Simulation summary

Within PBE+D3, ordered In0.8Al0.2As [I-4m2] (uniaxially strained by -2.4% along [100], zero transverse strain) is found to have a strain energy E_s of 5.046 meV per atom and a uniaxial stress (+ tensile, − compressive) of -2.474 GPa.